compound; system; method; remark; transition level above valence band of 4H-SiC (0/-1) [eV]
interstitial H near the interface of SiO2 on the polar faces of 4H-SiC; 3.1 Å into the amorphous SiO2 from interface 2, the C face, (000-1), of 4H-SiC against SiO2, bonded to 1 O at charge +1, bonded to 1 O at charge -1; TASK; "one site in one model; its rebonding leaves an atom further out short of a bond; the H stays a proton, with its electrons on the stack's own atoms; the same calculation in HSE06 missed its lab check"; 1.57